Calculated properties

Cd3ZnSn2O8 [Pm], neutral Sn vacancy (site 2 of 2), 28-atom cell, from the pure elements
functional: optB88-vdW
remark: doubtful: it includes the strain energy of another functional's geometry
formation energy: 10.30 eV

RbKCd2As2 [P4mm, tetragonal], point defect Va_K^0, 24-atom cell, μi = μi(pure element)
functional: DFT (r2SCAN)
formation energy: 1.75 eV